## triclinic CsO8P3 in P-1, triclinic
r2SCAN+rVV10 results
density: 3.01 g cm⁻³
energy relative to competing phases: 46 meV per atom
cohesive energy: 5.11 eV atom⁻¹